Task: estimate the PBE result for the ScTaB2 (100) surface (space group Pmn21, #31) (9.4 Å thick film) (remark: doubtful: it includes the strain energy of another functional's geometry).
Answer: surface formation energy 2.6 J m-2